Simulation summary

Q: What does hybrid DFT (HSE06) give for ZrSnO4 [Cmmm]?
A: The calculated minimum direct energy gap is 3.869 eV.

Task: estimate the HSE06@PBE result for GeBr4 [P-43m] (+4.5% biaxial strain in the (001) plane).
Answer: calculated minimum direct energy gap 3.751 eV

Task: estimate the HSE06@PBE result for ordered In<sub>0.375</sub>Ga<sub>0.625</sub>N [P3m1].
Answer: calculated minimum direct energy gap 1.197 eV

Task: estimate the HSE06@PBE result for anti-Ruddlesden–Popper Ba<sub>4</sub>As<sub>2</sub>O (+0.8% (100) biaxial strain).
Answer: calculated minimum direct energy gap 1.264 eV

Task: estimate the rev-vdW-DF2 result for Sc4AlN5 [I4/m].
Answer: calculated minimum direct energy gap 1.133 eV

Task: estimate the hybrid DFT (HSE06) result for GeC (germanium carbide) [P6<sub>3</sub>/mmc].
Answer: calculated minimum direct energy gap 1.140 eV

Task: estimate the HSE06@PBE result for a sheet of Zr4S5Se3.
Answer: calculated minimum direct energy gap 1.636 eV

Task: estimate the DFT (PBEsol) result for GeSi<sub>2</sub>N<sub>4</sub> [Cc] (uniaxially strained by -3% along [001], zero transverse strain).
Answer: calculated minimum direct energy gap 3.549 eV